Q: What does r²SCAN give for Ca₂Cl₃PSn [No. 123] (remark: doubtful: the k-mesh, or the interpolation on it, may be too coarse)?
A: The density of electronic states g(E) within roughly 0.2 eV on either side of the Fermi level is 0.094 states/eV per atom.

Task: estimate the r²SCAN result for Li<sub>2</sub>AgNbO<sub>4</sub> (lithium silver niobium oxide) [P-6m2].
Answer: density of electronic states g(E) within roughly 0.2 eV on either side of the Fermi level 0.182 states/eV per atom

Task: estimate the DFT-LDA result for WMoN (tungsten molybdenum nitride) [R3m].
Answer: density of electronic states g(E) within roughly 0.2 eV on either side of the Fermi level 0.535 states/eV per atom and avg. Fermi velocity v<sub>F</sub> 4.165 10⁵ m/s

Q: What does GGA-PBEsol give for AuGaSeTe [R3m] (+0.5% biaxial strain in the (0001) plane)?
A: The density of electronic states g(E) within roughly 0.2 eV on either side of the Fermi level is 0.189 states/eV per atom, the avg. Fermi velocity v<sub>F</sub> is 3.929 10⁵ m/s, the ΔE vs. the undeformed cell is 0.507 meV/atom and the mean in-plane stress (negative in compression) is 0.651 GPa.

Task: estimate the PBE+D3(BJ) result for InNbP<sub>2</sub>Br<sub>2</sub> [P2/m] (remark: doubtful).
Answer: density of electronic states g(E) within roughly 0.2 eV on either side of the Fermi level 0.494 states/eV per atom

Task: estimate the vdW-DF-C09 result for BaMnIrAs<sub>2</sub> (barium manganese iridium arsenide) [I-4m2].
Answer: density of electronic states g(E) within roughly 0.2 eV on either side of the Fermi level 0.547 states/eV per atom, degree of spin polarisation around E<sub>F</sub> -2.86 % and largest single-site spin moment (m<sub>max</sub>) 2.567 Bohr magnetons

Q: What does GGA-PBEsol give for intermetallic MnCo [P-6m2] (-3% uniaxial strain along [0001])?
A: The density of electronic states g(E) within roughly 0.2 eV on either side of the Fermi level is 1.236 states/eV per atom, the avg. Fermi velocity v<sub>F</sub> is 3.234 10⁵ m/s, the ΔE vs. the undeformed cell is 15.22 meV/atom and the tension-positive uniaxial stress is -16.41 GPa.

Q: What does r²SCAN give for CoNiSi<sub>4</sub> (cobalt nickel silicide) [P4/mmm] (-2.4% uniaxial strain along [100])?
A: The density of electronic states g(E) within roughly 0.2 eV on either side of the Fermi level is 0.164 states/eV per atom.

Task: estimate the r²SCAN result for a sheet of MoReSe<sub>4</sub> (molybdenum rhenium selenide).
Answer: density of electronic states g(E) within roughly 0.2 eV on either side of the Fermi level 0.464 states/eV per atom

Q: What does GGA-PBEsol give for intermetallic Mn<sub>3</sub>Fe<sub>5</sub> [Cmm2] (at 12 GPa)?
A: The density of electronic states g(E) within roughly 0.2 eV on either side of the Fermi level is 1.308 states/eV per atom, the degree of spin polarisation around E<sub>F</sub> is 38.75 % and the largest single-site spin moment (m<sub>max</sub>) is 2.048 Bohr magnetons.

Q: What does GGA-PBE give for TaMoS2Se2 [P-6m2] (-3% biaxial strain in the (0001) plane)?
A: The density of electronic states g(E) within roughly 0.2 eV on either side of the Fermi level is 0.601 states/eV per atom.

Task: estimate the revPBE result for Hf<sub>4</sub>NbN<sub>5</sub> (hafnium niobium nitride) [I4/mmm] (remark: doubtful).
Answer: density of electronic states g(E) within roughly 0.2 eV on either side of the Fermi level 0.333 states/eV per atom

Task: estimate the GGA-PBEsol result for CuCdZn<sub>2</sub>O<sub>4</sub> (copper cadmium zinc oxide) [Pm].
Answer: density of electronic states g(E) within roughly 0.2 eV on either side of the Fermi level 0.403 states/eV per atom, degree of spin polarisation around E<sub>F</sub> -58.36 % and largest single-site spin moment (m<sub>max</sub>) 0.500 Bohr magnetons

Task: estimate the optB88-vdW result for intermetallic Fe<sub>3</sub>PdPtNi [P4mm] (remark: not the ground state).
Answer: density of electronic states g(E) within roughly 0.2 eV on either side of the Fermi level 1.024 states/eV per atom, degree of spin polarisation around E<sub>F</sub> -71.54 % and largest single-site spin moment (m<sub>max</sub>) 3.041 Bohr magnetons

Task: estimate the r²SCAN+SOC result for delta-WN [P-6m2].
Answer: density of electronic states g(E) within roughly 0.2 eV on either side of the Fermi level 0.517 states/eV per atom

Q: What does DFT-LDA give for GeSi<sub>3</sub>C<sub>6</sub> [R3m] (at 8 GPa)?
A: The density of electronic states g(E) within roughly 0.2 eV on either side of the Fermi level is 0.226 states/eV per atom.

Q: What does vdW-DF-C09 give for AuBiSe<sub>2</sub> (gold bismuth selenide) [P3m1]?
A: The density of electronic states g(E) within roughly 0.2 eV on either side of the Fermi level is 0.250 states/eV per atom and the avg. Fermi velocity v<sub>F</sub> is 4.046 10⁵ m/s.

Task: estimate the GGA-PBEsol result for intermetallic NiPd [P-6m2].
Answer: density of electronic states g(E) within roughly 0.2 eV on either side of the Fermi level 1.948 states/eV per atom, degree of spin polarisation around E<sub>F</sub> -81.61 %, Voigt–Reuss–Hill shear modulus 63.41 GPa, E<sub>VRH</sub> 172.5 GPa, elastic stiffness constant C<sub>11</sub> 297.2 GPa and elastic stiffness constant C<sub>12</sub> 162.3 GPa

Task: estimate the GGA-PBE result for EuCd<sub>2</sub>Sb<sub>2</sub> (europium cadmium antimonide) [P-3m1] (at 6 GPa) (remark: doubtful).
Answer: density of electronic states g(E) within roughly 0.2 eV on either side of the Fermi level 0.238 states/eV per atom and degree of spin polarisation around E<sub>F</sub> 78.42 %

Experimentally, MnPt3 (Cu3Au type, Pm-3m) at ambient pressure has an ordered moment of 3.6 μB (for Mn, 77 K, atomically ordered).
Task: estimate the GGA-PBEsol result for L12 MnPt<sub>3</sub> [Pm-3m] (at 3 GPa).
Answer: density of electronic states g(E) within roughly 0.2 eV on either side of the Fermi level 0.804 states/eV per atom, avg. Fermi velocity v<sub>F</sub> 4.105 10⁵ m/s, degree of spin polarisation around E<sub>F</sub> 30.03 %, largest single-site spin moment (m<sub>max</sub>) 3.665 Bohr magnetons, Drude plasma energy ħω_p averaged over directions 6.209 eV and direction-averaged resistivity scaling figure of merit (ρ<sub>0λ</sub>) 7.457 10⁻¹⁶ Ω m²

Task: estimate the GGA-PBEsol result for NbWO4 [P-6m2].
Answer: density of electronic states g(E) within roughly 0.2 eV on either side of the Fermi level 0.435 states/eV per atom

Q: What does DFT-LDA give for intermetallic TiWRu<sub>3</sub>Ni<sub>3</sub> [Pmm2]?
A: The density of electronic states g(E) within roughly 0.2 eV on either side of the Fermi level is 0.972 states/eV per atom.

Q: What does DFT-LDA give for Ge<sub>2</sub>SbGaTe<sub>5</sub> [P3m1] (at 1 GPa)?
A: The density of electronic states g(E) within roughly 0.2 eV on either side of the Fermi level is 0.259 states/eV per atom.

Task: estimate the revTPSS result for WC-type tantalum arsenide.
Answer: density of electronic states g(E) within roughly 0.2 eV on either side of the Fermi level 0.137 states/eV per atom

Task: estimate the r²SCAN result for LiScFe<sub>2</sub>O<sub>4</sub> (lithium scandium iron oxide) [P4/mmm].
Answer: density of electronic states g(E) within roughly 0.2 eV on either side of the Fermi level 0.271 states/eV per atom, degree of spin polarisation around E<sub>F</sub> -58.39 % and largest single-site spin moment (m<sub>max</sub>) 3.196 Bohr magnetons

Task: estimate the GGA-PBEsol result for intermetallic MnFe<sub>6</sub>Pt [P4/mmm] (+0.5% uniaxial strain along [110]).
Answer: density of electronic states g(E) within roughly 0.2 eV on either side of the Fermi level 1.071 states/eV per atom, degree of spin polarisation around E<sub>F</sub> 17.49 %, largest single-site spin moment (m<sub>max</sub>) 2.408 Bohr magnetons, ΔE vs. the undeformed cell 0.107 meV/atom and tension-positive uniaxial stress 0.781 GPa

Q: What does r²SCAN give for intermetallic MnHg [P4/mmm] (on the lattice of PdHg)?
A: The density of electronic states g(E) within roughly 0.2 eV on either side of the Fermi level is 0.439 states/eV per atom, the avg. Fermi velocity v<sub>F</sub> is 8.171 10⁵ m/s, the degree of spin polarisation around E<sub>F</sub> is -37.97 %, the Voigt–Reuss–Hill shear modulus is 33.58 GPa, the E<sub>VRH</sub> is 90.81 GPa and the elastic stiffness constant C<sub>11</sub> is 146.9 GPa.

Task: estimate the DFT-LDA result for alpha-titanium (+1% uniaxial strain along [1-100]).
Answer: density of electronic states g(E) within roughly 0.2 eV on either side of the Fermi level 1.061 states/eV per atom, ΔE vs. the undeformed cell 0.453 meV/atom and tension-positive uniaxial stress 0.868 GPa

Task: estimate the GGA-PBE result for Ga3NAs2 [P3m1] (on the lattice of Ga3NSb2).
Answer: density of electronic states g(E) within roughly 0.2 eV on either side of the Fermi level 0.142 states/eV per atom

Q: What does GGA-PBEsol give for AuPd3In4 [P3m1] (on the lattice of AuCu3In4)?
A: The density of electronic states g(E) within roughly 0.2 eV on either side of the Fermi level is 0.333 states/eV per atom.

Q: What does rev-vdW-DF2 give for CuWS<sub>3</sub>Se [P3m1] (at 3 GPa)?
A: The density of electronic states g(E) within roughly 0.2 eV on either side of the Fermi level is 0.622 states/eV per atom.

Task: estimate the GGA-PBE result for Pt<sub>3</sub>NiGe<sub>2</sub>Si<sub>2</sub> [Pm] (+4.5% shear strain between [010] and [100]).
Answer: density of electronic states g(E) within roughly 0.2 eV on either side of the Fermi level 0.303 states/eV per atom, ΔE vs. the undeformed cell 6.846 meV/atom and shearing stress (τ) 3.125 GPa